{"compound": "Mo2Y2C3", "space_group": "C2/m", "method": "r2SCAN meta-GGA", "fraction of the positive contribution to thermal expansion canceled by modes with negative Grüneisen parameters at room temperature (r2SCAN) [%]": 0.00, "orientationally averaged coefficient of linear thermal expansion αL at room temperature from fully quasiharmonic r²SCAN calculations [ppm/K]": 5.9}
{"compound": "Zn2GeTe4", "space_group": "I-4", "method": "r2SCAN meta-GGA", "calculated smallest valence-to-conduction band separation at the same k-point [eV]": 0.76}
{"compound": "SiTeS", "space_group": "P2_1/c", "system": "temperature: 300, mass of: Si, mass: 72.6", "method": "Boltzmann equation in r²SCAN+D4, with Si's mass set to 72.6", "off-diagonal share of the phonon thermal conductivity at room temperature from r2SCAN Boltzmann transport with one atomic species assigned a different mass [%]": 2.94, "r2SCAN BTE 4ph share of heat-carrying phonon scattering at room temperature with mass substitution on one element [%]": 15.4, "phonon MFP at 50% κL accumulation at room temperature from the r2SCAN BTE with the atomic mass of one element modified [nm]": 20.8, "a-axis lattice thermal conductivity κ_lat at room temperature with mass substitution on one element (r2SCAN, phonon BTE) [W/mK]": 0.86, "b-axis lattice thermal conductivity at room temperature (BTE, r2SCAN) with the atomic mass of one element changed [W/mK]": 1.50, "r²SCAN Boltzmann transport lattice thermal conductivity κ_lat along c at room temperature with an artificial mass for one element [W/mK]": 2.89}
{"compound": "Li2BaGeTe4", "space_group": "I-42m", "method": "r2SCAN meta-GGA", "κL along a at room temperature (BTE, r2SCAN) [W/mK]": 1.81, "κL along b at room temperature (r2SCAN, phonon BTE) [W/mK]": 1.81, "κL,c(300 K) from DFT (r2SCAN) + phonon BTE [W/mK]": 1.37, "phonon MFP at 50% of cumulative κL at room temperature from the Boltzmann transport equation with r2SCAN [nm]": 18.6, "isotropic average of the lattice thermal conductivity tensor at room temperature without isotopic disorder (phonon Boltzmann equation, r2SCAN meta-GGA) [W/mK]": 1.70, "four-phonon contribution to the total scattering rate of heat-carrying phonons at room temperature (BTE, r2SCAN) [%]": 10.8}
{"compound": "Ge2MoO6", "space_group": "C2/c", "method": "r²SCAN+U+rVV10, with HSE06's ε∞", "wavenumber of the highest vibrational mode at the Brillouin zone center with TO–LO splitting [cm-1]": 1008, "total hyperbolic bandwidth [cm-1]": 525}
{"compound": "chalcopyrite copper gallium telluride", "space_group": "I-42d", "method": "r²SCAN, without spin-orbit coupling, at 300 K", "electron effective mass for density of states calculations [m0]": 0.08, "hole DOS mass [m0]": 0.76}
{"compound": "V2MgO5", "space_group": "Cmcm", "method": "r²SCAN+U+rVV10", "formation enthalpy [eV per atom]": -2.6}
{"compound": "gamma-Nb4N3", "space_group": "I4/mmm", "method": "Meep, on r²SCAN", "WGP extinction ratio at 248 nm [dB]": 28.4, "wire-grid transmission for the passed polarisation at 248 nm [%]": 45}
{"compound": "V2Zn2CuO8", "space_group": "P-1", "method": "r²SCAN+U", "remark": "without scattering by spins", "r2SCAN+U phonon thermal conductivity in the a direction at room temperature from Boltzmann transport theory [W/mK]": 6.97, "κ_lat,b (300 K, BTE, r²SCAN+U) [W/mK]": 5.96, "c-axis lattice thermal conductivity at room temperature from the Boltzmann transport equation with r2SCAN+U [W/mK]": 4.57, "lattice thermal conductivity along the most conductive direction at room temperature (BTE, r2SCAN+U) [W/mK]": 7.49, "directionally averaged isotopically pure lattice thermal conductivity κ_lat at room temperature from the Boltzmann transport equation with r²SCAN+U [W/mK]": 5.82}
{"compound": "Mg2Si2Sb3P", "space_group": "C2", "method": "Boltzmann equation in r²SCAN", "wave-like tunneling fraction of the lattice thermal conductivity at room temperature calculated with r2SCAN [%]": 0.34, "max/min LTC anisotropy at room temperature (DFT-r2SCAN + BTE)": 1.07, "lowest directional κL at room temperature (r2SCAN, phonon BTE) [W/mK]": 10.30, "r2SCAN average phonon linewidth-to-frequency ratio at room temperature [%]": 0.7, "Tr(κL)/3 at room temperature from DFT (r2SCAN) and the Boltzmann transport equation [W/mK]": 10.63}
{"compound": "NiMgBr4", "space_group": "R-3m", "method": "HSE06 hybrid DFT", "remark": "without spin-orbit coupling", "minimum vertical separation between the two lowest conduction bands near the CBM (HSE06, up to 5 eV) [eV]": 0.12, "HSE06 mean in-plane electron mass m*∥ [m0]": 1.56}
{"compound": "Al3AgAs2Te2", "space_group": "P-4m2", "method": "Boltzmann equation in the hybrid HSE06", "coherence fraction κC/κL at room temperature (HSE06, BTE) [%]": 2.64, "lattice thermal conductivity anisotropy ratio κ_max/κ_min at room temperature (BTE, HSE06)": 2.91, "lattice thermal conductivity along the least conductive direction at room temperature (BTE, HSE06) [W/mK]": 1.48, "average phonon broadening relative to mode frequency at room temperature from the BTE with the HSE06 hybrid functional [%]": 1.70, "direction-averaged lattice thermal conductivity κ_lat at room temperature from the HSE06 phonon BTE [W/mK]": 3.37, "κl,avg (HSE06, T = 300 K, grain size 20 nm) [W/mK]": 1.57}
{"compound": "Ba3Rh2In2", "space_group": "Pbcm", "method": "r²SCAN+rVV10, from the optical spectrum", "plasma frequency of the conduction electrons [eV]": 1.65}
{"compound": "AlMg30CuO32", "space_group": "P4/mmm", "method": "HSE06 hybrid DFT", "net magnetic moment μ [μB per atom]": 0.0}
{"compound": "GaCu2BS4", "space_group": "I-42m", "method": "r2SCAN meta-GGA", "rigidity modulus [GPa]": 49, "modulus of elasticity [GPa]": 127}
{"compound": "rock-salt niobium monocarbide", "space_group": "Fm-3m", "method": "r²SCAN+rVV10", "rigidity modulus [GPa]": 218, "modulus of elasticity [GPa]": 532, "experimental value": "shear modulus = 182 GPa, Young's modulus = 580 GPa"}